{"compound": "InCu2Lu2", "space_group": "P4/mbm, no. 127", "method": "WC", "density of electronic states g(E) within roughly 0.2 eV on either side of the Fermi level [states/eV per atom]": 0.713}
{"compound": "CuMoTiHf (110) surface", "space_group": "P4mm, no. 99", "system": "4.6 Å thick", "method": "r2SCAN", "density of electronic states g(E) within roughly 0.2 eV on either side of the Fermi level [states/eV per atom]": 0.978}
{"compound": "Pd5Fe3 (110) surface", "space_group": "P4/mmm, no. 123", "system": "5.7 Å thick", "method": "r2SCAN", "density of electronic states g(E) within roughly 0.2 eV on either side of the Fermi level [states/eV per atom]": 0.660, "largest atomic spin magnetic moment [μ_B]": 3.391}
{"compound": "YCa3 (110) surface", "space_group": "P4/nmm, no. 129", "system": "8.0 Å thick", "method": "r2SCAN", "density of electronic states g(E) within roughly 0.2 eV on either side of the Fermi level [states/eV per atom]": 1.228}
{"compound": "copper germanide", "space_group": "Pm-3m, no. 221", "method": "r2SCAN", "density of electronic states g(E) within roughly 0.2 eV on either side of the Fermi level [states/eV per atom]": 0.302, "average electron speed at the Fermi level [10⁵ m/s]": 10.18}
{"compound": "RuSc4Mg3", "space_group": "P4/mmm, no. 123", "method": "HSE06", "density of electronic states g(E) within roughly 0.2 eV on either side of the Fermi level [states/eV per atom]": 0.383}
{"compound": "MgNi4P2", "space_group": "R-3m", "system": "(11-20) surface, 3.8 Å film", "method": "PBEsol", "density of electronic states g(E) within roughly 0.2 eV on either side of the Fermi level [states/eV per atom]": 0.580}
{"compound": "TiWSi2C4", "space_group": "P3m1, no. 156", "method": "PBEsol", "density of electronic states g(E) within roughly 0.2 eV on either side of the Fermi level [states/eV per atom]": 0.292}
{"compound": "ruthenium monoboride (10-10) surface", "space_group": "P6_3/mmc, no. 194", "system": "4.9 Å thick", "method": "SG4", "density of electronic states g(E) within roughly 0.2 eV on either side of the Fermi level [states/eV per atom]": 0.628}
{"compound": "Ga2Zr2La (100) surface", "space_group": "I4/mmm, no. 139", "system": "8.5 Å thick", "method": "MGGAC", "density of electronic states g(E) within roughly 0.2 eV on either side of the Fermi level [states/eV per atom]": 1.311}
{"compound": "Nb5Ta3", "space_group": "P4/mmm, no. 123", "method": "r2SCAN", "density of electronic states g(E) within roughly 0.2 eV on either side of the Fermi level [states/eV per atom]": 1.365}
{"compound": "W4Nb (100) surface", "space_group": "C2/m, no. 12", "system": "6.5 Å thick", "method": "HSE06", "density of electronic states g(E) within roughly 0.2 eV on either side of the Fermi level [states/eV per atom]": 0.773}
{"compound": "rock-salt zirconium nitride (001) surface", "space_group": "Fm-3m, no. 225", "system": "11.4 Å thick", "method": "LDA", "density of electronic states g(E) within roughly 0.2 eV on either side of the Fermi level [states/eV per atom]": 0.345}
{"compound": "ReMoS3Se", "space_group": "Cm, no. 8", "system": "2D sheet, thickness of 2 layers", "method": "HSE06+D3(BJ)", "density of electronic states g(E) within roughly 0.2 eV on either side of the Fermi level [states/eV per atom]": 0.353}
{"compound": "Al2NiRu2", "space_group": "I4mm, no. 107", "method": "MVS", "density of electronic states g(E) within roughly 0.2 eV on either side of the Fermi level [states/eV per atom]": 1.046}
{"compound": "VTi3C2P2 (11-20) surface", "space_group": "P3m1, no. 156", "system": "6.2 Å thick", "method": "r2SCAN", "density of electronic states g(E) within roughly 0.2 eV on either side of the Fermi level [states/eV per atom]": 0.487}
{"compound": "Zn2Rh5Ti (100) surface", "space_group": "I4/mmm, no. 139", "system": "3.9 Å thick", "method": "r2SCAN", "density of electronic states g(E) within roughly 0.2 eV on either side of the Fermi level [states/eV per atom]": 1.185}
{"compound": "Os2B3", "space_group": "P6_3/mmc, no. 194", "method": "LDA", "density of electronic states g(E) within roughly 0.2 eV on either side of the Fermi level [states/eV per atom]": 0.162}
{"compound": "Al2GaAuLa", "system": "(100)-oriented film, thickness ≈ 9 Å, indexed as {100} in the underlying tetragonal cell", "method": "HSE12s", "density of electronic states g(E) within roughly 0.2 eV on either side of the Fermi level [states/eV per atom]": 0.466}
{"compound": "Ti4Al5", "space_group": "I4/mmm", "system": "(110) surface, 18.3 Å film", "method": "r2SCAN", "density of electronic states g(E) within roughly 0.2 eV on either side of the Fermi level [states/eV per atom]": 0.833}
{"compound": "Ga3PtMg (100) surface", "space_group": "I4mm, no. 107", "system": "7.6 Å thick", "method": "PBEsol", "remark": "doubtful", "density of electronic states g(E) within roughly 0.2 eV on either side of the Fermi level [states/eV per atom]": 0.376}
{"compound": "MgY2Sc", "space_group": "P4/mmm", "system": "(110) surface, 5.0 Å film", "method": "HSE06", "density of electronic states g(E) within roughly 0.2 eV on either side of the Fermi level [states/eV per atom]": 0.810}
{"compound": "Ni2LaMgSi2", "space_group": "P-3m1, no. 164", "method": "MS-B86bl", "density of electronic states g(E) within roughly 0.2 eV on either side of the Fermi level [states/eV per atom]": 0.606}
{"compound": "SnAu3Ag (110) surface", "space_group": "C2/c, no. 15", "system": "9.1 Å thick", "method": "HISS", "density of electronic states g(E) within roughly 0.2 eV on either side of the Fermi level [states/eV per atom]": 0.226}